| Formula | Symmetry | System | Theory | D(E) averaged from about 0.4 eV below to about 0.4 eV above E_F [states/eV per atom] |
|---|---|---|---|---|
| ScZr3S | Pm-3m | - | hybrid DFT (HSE06) | 0.582 |
| α-wolfram | - | Li on a lattice site (Li_{W}), 1 of 32 replaced | r2SCAN+SOC | 0.381 |